We ran HSE06 on the As_N defect in β-trisilicon tetranitride in P6₃/m, no. 176 (on the N site with 3 Si neighbours at a mean 1.74 Å, net spin 0 μB at charge 0 and 1 μB at charge -1) (remark: one charge is never the lowest (negative U); from an extrapolated curve; such barriers missed their lab check, and real ones can be far lower) and found that its ΔE_b for electron capture, q = 0 (classical, from potential energy curves along the configuration coordinate) is 0.19 eV, its Marcus-theory energy barrier to electron capture, initial charge 0 is 0.21 eV and its Marcus barrier for valence-band hole capture by the -1 charge state is 1.83 eV. When delta-Ni₅Ga₃ (with the a axis shorter than b) is calculated with TASK (remark: not checked against measurements), the Sharvin conductance per unit area through the (001) plane is 0.592 ×10¹⁵ S/m², the Sharvin conductance per unit area through the (100) plane is 0.649 ×10¹⁵ S/m², the Sharvin conductance per unit area through the (010) plane is 0.494 ×10¹⁵ S/m², the Sharvin conductance per unit area through the (110) plane is 0.577 ×10¹⁵ S/m², the Sharvin conductance per unit area through the (101) plane is 0.597 ×10¹⁵ S/m² and the Sharvin conductance per unit area through the (011) plane is 0.584 ×10¹⁵ S/m². When gaseous TaH2F⁻ (quartet, anion of: fluorodihydridotantalum) is calculated with ωB97X-D3(BJ) (remark: a ground state's spin is unsure), the zero-point vibrational energy is 0.293 eV. When As on Si's site next to interstitial F in diamond cubic Si in Fd-3m (in its lowest form at each charge) is calculated with r2SCAN (remark: the pair may not be bound), the E(+2/0) - E_VBM is 0.02 eV, the linear pressure coefficient of ε(+2/0) − E_VBM is -18 meV/GPa and the pressure coefficient of the (+2/0) transition level relative to the conduction band, as depth below the CBM is 1 meV/GPa. We ran optB88-vdW//rev-vdW-DF2 on the dissociation of adsorbed PtO into adsorbed Pt and O on Pt(111) (remark: the same calculation in rev-vdW-DF2 missed its lab check; the barrier may be far too high, as the path may not begin at the reactant's lowest pose) and found that its E_TS − E_IS, with the adsorbed reactant as initial state is 0.84 eV. When gaseous Ge(vinyl)3 (name: trivinylgermanium) is calculated with B2GP-PLYP-D3(BJ)//ωB97X-D3(BJ) (remark: not checked against measurements), the vertical IE is 6.77 eV, the adiabatic ionization potential is 6.02 eV, the EA (vertical) is 0.97 eV, the adiabatic electron affinity is 1.62 eV and the first VDE of the corresponding monoanion is 2.18 eV. We ran r²SCAN-D4//ωB97X-D3(BJ) on the gas-phase dissociative ionization e⁻ + HfEtCl3 → HfCl3 + C2H5⁺ + 2 e⁻ (remark: not checked against measurements) and found that its thermodynamic threshold energy at 0 K is 11.26 eV. We ran r2SCAN on H at an interstitial site in amorphous In-Zn oxide (In:Zn = 5:1 at. ratio) (charge -1, as a hydroxyl whose O is bonded to Zn at 1.91 Å, In at 2.10 Å, with the next O 1.56 Å from H) (remark: a learned potential made the glass; this method's wavenumbers just missed their lab check) and found that its ω(O-H), harmonic stretch is 2834 1/cm, its oxygen–hydrogen bond length is 1.005 angstrom and its Bader charge of H is 0.62 e.